With DFT-r2SCAN, we obtain for Sn replacing In at the I1 fault, (0001) plane, in indium(III) nitride [P6_3mc] (charge +1) (remark: not checked against measurements) a dopant segregation energy at the site closest to the fault plane, taken from the side of the polar fault with the lower dopant energy, negative values meaning segregation is favored of 0.022 eV and a minimum segregation energy over sites near the planar fault, for the side of the polar fault on which the defect has the lower energy, negative if bound to the fault of -0.001 eV. With DFT-r2SCAN, we obtain for YPtSi [Pnma] (r2SCAN structure, axes b < a < c) a ballistic-limit conductance per cross-sectional area, current crossing the (001) plane of 0.370 ×10¹⁵ S/m², a ballistic-limit conductance per cross-sectional area, current crossing the (100) plane of 0.372 ×10¹⁵ S/m², a ballistic-limit conductance per cross-sectional area, current crossing the (010) plane of 0.589 ×10¹⁵ S/m², a ballistic-limit conductance per cross-sectional area, current crossing the (110) plane of 0.535 ×10¹⁵ S/m², a ballistic-limit conductance per cross-sectional area, current crossing the (101) plane of 0.372 ×10¹⁵ S/m² and a ballistic-limit conductance per cross-sectional area, current crossing the (011) plane of 0.554 ×10¹⁵ S/m². Calculations on an O atom (bonded to 4 Zn; 2.75 Å from the defect) at an O vacancy holding one H (charge -1; as H on metal; the missing O was bonded to 1 In, 1 Ga and 2 Zn; nearest metals Zn at 1.6 Å, In at 2.0 Å, In at 2.2 Å, Zn at 2.3 Å and Ga at 3.0 Å) in amorphous In-Ga-Zn-O (In:Ga:Zn = 4:2:3) with DFT-r2SCAN (remark: not checked against measurements; a learned potential made the glass; it may ionize in a larger cell; metals trap two of the electrons, and in HSE06 such forms are almost never as stable as charge +1; without the cell's charged background, about 0.2 eV higher per unit of positive charge; with the core hole its sign may differ) yield an initial-state chemical shift of the O 1s binding energy from its mean in the defect-free film of -0.01 eV and an initial-state chemical shift of the O 1s XPS binding energy from the same atom's defect-free value of -0.16 eV. Calculations on a surface Hf atom (bonded to 5 O and N, and to O of the adsorbate; 1.2 Å below the adsorbate-free surface's top heavy atom; one of 2 alike) beside reacted acetylacetone (enol) (split into C5H7O2 (on Hf) and H (on N)) on aminated monoclinic HfO2(001), with 3.8 bridging NH2 and 3.8 bridging OH per nm² (coverage 0.95 per nm²) with r²SCAN ΔSCF on r²SCAN+rVV10 geometries (remark: its lab check passed, but had no case like this; the surface is metastable, as it has a lower form; other products may be lower; less sure for a transition metal in a compound) yield a Hf 4f7/2 core-level shift with respect to the substrate line of -0.09 eV, an initial-state component of the Hf 4f7/2 binding energy shift with respect to the substrate line of -0.23 eV and a Hf 4f7/2 final-state shift vs. the substrate line of 0.14 eV. Calculations on an isolated pair of neutral Be and Mn atoms (lowest electronic state found, relative to the separate atoms) with scalar-relativistic ωB97M-V (remark: not checked against measurements) yield an interaction energy at a separation of 0.8 Å of 48.47 eV, an interaction energy at a separation of 0.9 Å of 29.28 eV, an interaction energy at a separation of 1 Å of 18.40 eV, an interaction energy at a separation of 1.1 Å of 12.11 eV, an interaction energy at a separation of 1.2 Å of 8.358 eV and an interaction energy at a separation of 1.3 Å of 5.996 eV. With optB88-vdW//rev-vdW-DF2, we obtain for the reaction acac* → CH3C(O)CHC(CH2)O* + H* on Al-terminated θ-CuAl2(001) (acac: acetylacetonate) (remark: not checked against measurements; the surface itself rearranges) a reaction energy with each species adsorbed separately of -0.07 eV. Calculations on the reaction CH2C* → CHC* + H* on Al/Ir-terminated IrAl(110) with rev-vdW-DF2 (remark: not checked against measurements) yield a reaction energy with each species adsorbed separately of -0.04 eV. With r²SCAN+rVV10, we obtain for the reaction C4H10N* + H2 → BuNH2 + H* at a full inhibitor layer of butylamine (bound by BuNH2 → C4H10N* + ½ H2; 6.1 per nm²) on bare Cu(111) (1.48 nm² cell) (remark: an unconfirmed saddle; the saddle may be that of another motion) a Bader charge of the reacting N atom at the transition state of -1.13 e. Calculations on the gas-phase dissociation GeHMe⁻ → GeH + CH3⁻ with ωB97M-V//ωB97X-D3(BJ) (remark: not checked against measurements) yield a reaction energy for dissociation at 0 K of 3.34 eV. With DLPNO-CCSD(T)/CBS//B3LYP-D4 plus ωB97M-V/SMD solvation, we obtain for the aqueous cleavage of the Si-B bond of SiH2(OH)-BH3⁻ (a cluster model of boron-doped silicon) by water (3 further explicit waters, in pure water, direct path with no adduct) (remark: this method missed its lab check; the change with temperature is unreliable) a log₁₀(k_TST/s⁻¹) per bond (pure H₂O, 80 °C) of -10.3 and a log₁₀(k_TST/s⁻¹) per bond (pure H₂O, 160 °C) of -7.5. Calculations on Rh self-diffusion along the coincidence interface of Rh(111) with Ti(0001) (matched at 16:13 surface cells, rotated by 13.9°, Ti strained by 1.6% and 1.6%) with DFT-PBEsol (remark: the same calculation in r2SCAN missed its lab check; an idealized interface; metastable, as the host can rebuild around the defect; a lower path may exist) yield an activation energy for diffusion along [-101] (including any defect formation energy) of 3.23 eV and an activation energy for diffusion along [1-21] (including any defect formation energy) of 3.23 eV. Experimentally, BAs (F-43m) has a = 4.777 Å. With DFT-r2SCAN, we obtain for cubic BAs [F-43m] a length of lattice vector a of 4.787 Å. Calculations on a nearest-neighbor Mg_Si–O_N pair in β-silicon nitride (charge 0, spin 1/2, on the N site with 3 Si at a mean 1.74 Å, about C1 symmetry, nucleus: N with 3 Si at 1.74 to 1.76 Å, 2.79 Å from the atom with the most spin) with DFT-HSE06 yield an integrated p spin density inside the atomic PAW sphere of 0.058 electrons. Calculations on a layer of surface-bound CH on a (110) slab of tetragonal MoSi2 terminated by both Mo and Si atoms (1.25 nm² cell) with RPBE//rev-vdW-DF2 (remark: not checked against measurements; the surface itself rearranges) yield a ΔEf per adsorbate at 8.8 nm^-2 vs. CH4(g) and H2(g), mean of 1.90 eV. Calculations on IrH adsorbed on the Ir (111) facet with RPBE//rev-vdW-DF2 (remark: the same calculation in rev-vdW-DF2 missed its lab check) yield a ΔEf vs. Ir(s) and H2(g) of 1.23 eV. Calculations on Mo Σ7 (321)[-111] symmetric tilt GB (bcc) containing N (one solute atom per 0.93 nm²) with DFT-PBEsol (remark: only its sign in r2SCAN was checked against measurements) yield a Rice-Wang change in work of separation per solute atom, solute left in its as-cleaved position (negative if embrittling) of -0.41 eV.